Simulation summary

interstitial H near the β-Ga₂O₃(010)/a-SiO₂ interface (0.0 Å into the β-Ga2O3 from interface 2, bonded to 1 O at charge +1, bonded to 1 Ga at charge -1) was studied in r2SCAN meta-GGA (remark: one site in one model; one charge is only metastable; the H stays a proton, with its electrons on the stack's own atoms; the same calculation in HSE06 missed its lab check), where its transition level above valence band of β-Ga2O3 (+1/0) equals 3.43 eV and its transition level above valence band of β-Ga2O3 (0/-1) equals 3.33 eV.
Within TASK, an O vacancy with added N near the interface of amorphous Al2O3 on β-Ga2O3(-201) (0.7 Å into the amorphous Al2O3 from interface 2) (remark: one site in one model; the glass itself may hold the carrier; includes a wider rearrangement of the stack; an unsure charge correction; the same calculation in HSE06 missed its lab check) is found to have a transition level above valence band of β-Ga2O3 (+5/+1) of 0.98 eV and a transition level above valence band of β-Ga2O3 (+5/0) of 0.89 eV.